Simulation summary

Within PET-OMAD-S (machine-learned potential), the MoRu(11$\bar{2}$0) surface [P$\bar{6}$m2] (5.5 Å film) is found to have a surface energy of 2.90 J/m2.

Within MACE-MPA-0 (machine-learned potential), a Mo-for-Nb substitution (MoNb) in ordered Ta$_{0.5}$Nb$_{0.5}$C [R$\bar{3}$m] (1 in 7) is found to have a substitution energy of 1.13 eV.